HfZrSi2O8 (I-4m2), +0.8% biaxial strain in the (001) plane; PBE (remark: doubtful); average electron effective mass 2.30 m_e
Ga4PAs3 (Amm2), +3% (001) biaxial strain, out-of-plane dimension fixed; r2SCAN+rVV10; average electron effective mass 0.05 m_e [measured: GaP0.25As0.75 (alloy, F-43m): electron mass = 0.15 m_e (5.7e+18 carriers per cm³, 300 K, n-type, reflectivity and Faraday rotation)]
Ge3Sn3N8 (P-6); PBE; average electron effective mass 0.15 m_e
Sn5MgO6 (P4mm), +0.8% biaxial strain in the (001) plane; LDA; average electron effective mass 0.33 m_e
Ga3AlN4 (Pm), biaxially strained by -3% in the (001) plane; PBE; average electron effective mass 0.22 m_e
Ti3Hf3N8 (Imm2); LDA; average electron effective mass 0.39 m_e
BiTaCl8 (P2); r²SCAN; average electron effective mass 2.44 m_e
LaSO (Cmce), -1.5% uniaxial strain along [100]; r²SCAN; average electron effective mass 0.67 m_e